We ran at 0 K, r2SCAN+rVV10 on ClLaO2Pb (I4mm, #107) and found that its largest linear electro-optic coefficient at constant strain is 3.79 pm/V, its highest clamped EO figure of merit n³r is 33.7 pm/V and its constant-strain n³r normalised by the permittivity along the field for the most favourable direction is 3.69 pm/V.
We ran r2SCAN+rVV10 on LiP2Pa (I4_1/amd, #141) (remark: without LO-TO splitting) and found that its maximum zone-center phonon frequency (no LO-TO splitting) is 308 cm⁻¹.
We ran r2SCAN+rVV10 on As2MgMn2 (P-3m1, #164) and found that its m*_DOS,e is 4.04 m0, its effective electron mass mn* in the direction of lowest mass is 1.16 m0, its electron effective mass in the heaviest direction is 1.31 m0, its energy of the next band above the CBM at the same k-point, relative to the CBM is 0.65 eV, its hole density-of-states effective mass is 1.40 m0 and its minimum eigenvalue of the hole effective-mass tensor is 0.30 m0.
When Ge3MnTe4 (P3m1, #156) is calculated with DFT-HSE06, the theoretical energy gap is 0.6 eV.
We ran DFT-r2SCAN on AlLiO8S2 (C2/m, #12) and found that its magnetization M is 0.0 μ_B/atom.
When IrP2RhTh2 (Imm2, #44) is calculated with DFT-r2SCAN, the cell volume per atom is 20 A^3/atom.
We ran r2SCAN+rVV10 on Cl3Rb2Tl (P-3m1, #164) (remark: without LO-TO splitting) and found that its maximum zone-center phonon frequency (no LO-TO splitting) is 145 cm⁻¹.
When LaPdSn (P-62m, #189) is calculated with DFT-r2SCAN, the electron-phonon resistivity at 300 K is 47 micro-ohm cm.
When AlCuO8S2 (C2/m, #12) is calculated with DFT-r2SCAN, the ρ_calc is 3.13 g/cm^3, the signed distance to the hull of all other phases (positive above) is 44 meV atom⁻¹ and the cohesive energy is 4.70 eV per atom.
We ran DFT-r2SCAN on CsLuO2 (P6_3/mmc, #194) and found that its ρ_calc is 7.99 g/cm^3, its signed distance to the hull of all other phases (positive above) is 5 meV atom⁻¹ and its cohesive energy is 5.54 eV per atom. When CsLuO2 (phase not stated) is measured, the density is 7.8 g/cm³.
We ran r2SCAN+rVV10 on As2CaPb2 (P-3m1, #164) and found that its cell volume per atom is 29 A^3/atom.
When BaPtSb (P-6m2, #187) is calculated with DFT-r2SCAN, the minimum over directions of the r2SCAN phonon-limited resistivity ρ at room temperature is 30.21 micro-ohm cm, the r2SCAN electrical resistivity anisotropy ratio (max/min) is 11.88, the Ziman resistivity ρe-ph at T = 77 K (r²SCAN) is 9.79 micro-ohm cm, the temperature coefficient of the phonon-limited resistivity at room temperature in r2SCAN is 0.34 % per K, the Drude mean free time of electrons at room temperature from the r2SCAN functional is 6.1 fs and the Drude plasma frequency calculated with r2SCAN is 4.30 eV.
We ran DFT-r2SCAN on Ca2MgO7Si2 (P-42_1m, #113) and found that its ρ_calc is 2.97 g/cm^3, its signed distance to the hull of all other phases (positive above) is 21 meV atom⁻¹ and its cohesive energy is 6.15 eV per atom. In experiments on it, the density is 2.938 g/cm³ (akermanite, tetragonal, 298 K).
We ran DFT-r2SCAN on AlBa2Ga3 (Cm, #8) and found that its ρ_calc is 5.43 g/cm^3, its signed distance to the hull of all other phases (positive above) is 39 meV atom⁻¹, its cohesive energy is 3.18 eV per atom and its electronic DOS g(EF) is 0.13 per eV per atom.
We ran DFT-PBEsol on AsPtS (P2_13, #198) and found that its cell volume per atom is 17 A^3/atom.
When S3Zn (Fdd2, #43) is calculated with DFT-r2SCAN, the cell volume per atom is 21 A^3/atom.
When Be2P3Zn2 (I-4m2, #119) is calculated with phonons alone in PBEsol, at 300 K, the electron mean free path at room temperature is 6.0 nm.
When IKO3 (Pna2_1, #33) is calculated with DFT-r2SCAN, the ρ_calc is 3.97 g/cm^3, the signed distance to the hull of all other phases (positive above) is -95 meV atom⁻¹ and the cohesive energy is 3.12 eV per atom. Measurements on IKO3 (P1) find a density of 3.99 g/cm³.
We ran DFT-r2SCAN on ZrHS (P-6m2) and found that its magnetization M is 0.0 μ_B/atom.
When Tc2Zr (I4_1/amd, #141) is calculated with DFT-r2SCAN, the ΔEf is -0.3 eV per atom.
We ran r2SCAN, of the electrons alone on KAg3Se2 (C2/m) and found that its index of refraction (n) is 2.840.
We ran DFT-HSE06 on BeGeLi2O4 (Pc, #7) and found that its theoretical energy gap is 6.6 eV.
When BaCuSbSe3 (P21/m) is calculated with DFT-HSE06, the ΔEf is -0.9 eV per atom.
When AgCl6Cs2Sb double perovskite (Fm-3m, #225) is calculated with DFT-r2SCAN, the theoretical minimum direct band gap is 2.67 eV.